{"compound": "WSTe", "space_group": "R3m, rhombohedral", "system": "2D form, 1-layer-thick film", "method": "rVV10", "cleavage energy E_cl [J/m2]": 0.46}
{"compound": "SnInRh2", "space_group": "I4/mmm, tetragonal", "system": "(100)-oriented surface, t_film = 4.4 Å", "method": "DFT-HSE06", "remark": "doubtful: it includes the strain energy of another functional's geometry", "specific surface energy [J/m2]": 1.20}
{"compound": "Co2V2O7", "space_group": "C2/m", "system": "(110) surface, 9.8 Å film", "method": "r²SCAN+rVV10", "net spin moment [μ_B/atom]": 0.55}
{"compound": "AlCrF6", "space_group": "R-3, rhombohedral", "system": "(11-20)-oriented surface, t_film = 12.4 Å", "method": "DFT-PBEsol", "highest spin magnetic moment among all atomic sites [μB]": 2.498}
{"compound": "Ti3Hf4N7", "space_group": "R3m, rhombohedral", "method": "DFT (LDA)", "mean density of states in a window of roughly ±0.4 eV centred on E_F [states/eV per atom]": 0.356}
{"compound": "Mo4Sc3", "space_group": "I4/mmm, tetragonal", "system": "(100)-oriented surface, t_film = 4.8 Å", "method": "DFT-r2SCAN", "computed energy gap [eV]": 0.00}
{"compound": "Pt4Cu3Al3", "space_group": "P1", "method": "DFT-r2SCAN", "lattice parameter a [angstrom]": 4.114, "lattice parameter b [angstrom]": 5.157, "cell parameter along the c axis [angstrom]": 7.287}
{"compound": "TaVC2", "space_group": "P3, trigonal", "system": "point defect v_Ta× (site 1 of 3), 36-atom host supercell, chemical potentials taken from the elemental phases", "method": "DFT-PBEsol", "E_f [eV]": 7.43}
{"compound": "W2Pt4Ni3", "space_group": "C2/m", "method": "DFT-r2SCAN", "mean bond length at the W site for 12-fold coordination [angstrom]": 2.680}
{"compound": "TaW3S7Se", "space_group": "Pm", "method": "r²SCAN+D3(BJ)", "lattice parameter a [angstrom]": 5.589, "lattice parameter b [angstrom]": 3.226, "cell parameter along the c axis [angstrom]": 12.37}
{"compound": "HgAs2", "space_group": "P-3m1, trigonal", "system": "(11-20)-oriented surface, t_film = 7.4 Å", "method": "optB88-vdW", "remark": "doubtful: it includes the strain energy of another functional's geometry", "specific surface energy [J/m2]": 0.48}
{"compound": "TaAlCaO5", "space_group": "C2/c, monoclinic", "system": "point defect Hg_Al, sublattice concentration 1/4", "method": "SCAN+rVV10", "total spin magnetic moment of the cell [μB]": 1, "highest spin magnetic moment among all atomic sites [μB]": 0.272}
{"compound": "cinnabar mercuric telluride", "system": "point defect Fe_Hg, sublattice concentration 1/12", "method": "DFT-HSE06", "computed maximum bandgap in the neighbourhood of the Fermi energy [eV]": 1.238, "computed occupied-unoccupied gap [eV]": 1.238, "total spin magnetic moment of the cell [μB]": 4, "highest spin magnetic moment among all atomic sites [μB]": 3.634, "experimental value": "undoped HgTe (F-43m): band gap = 0.0 eV (300 K)"}
{"compound": "ZnNi2Co", "space_group": "R-3m, rhombohedral", "system": "(10-10)-oriented surface, t_film = 4.3 Å", "method": "DFT-r2SCAN", "average nearest-neighbor distance [angstrom]": 2.392, "height difference between the highest and lowest nuclei in the film [angstrom]": 4.705, "shortest interatomic contact [angstrom]": 2.357}
{"compound": "RhPdSe3", "space_group": "R-3, rhombohedral", "method": "DFT-HSE06", "mean density of states in a window of roughly ±0.2 eV centred on E_F [states/eV per atom]": 0.467}
{"compound": "BiIn2Ca", "space_group": "P4/mmm, tetragonal", "system": "point defect V_Ca×, 32-atom host supercell, chemical potentials taken from the elemental phases", "method": "DFT-r2SCAN", "remark": "doubtful", "E_f [eV]": 2.05}